Computed values

Ta-for-Si substitution at the Σ11 (113)[1-10] symmetric tilt grain boundary in cubic fluorite-type NiSi2, substituting for Si on the boundary plane, one solute atom per 0.72 nm²; r2SCAN (remark: not checked against measurements); segregation energy from its most stable form, off the lattice sites beside an empty Si site, in bulk NiSi2 (negative if bound): -1.58 eV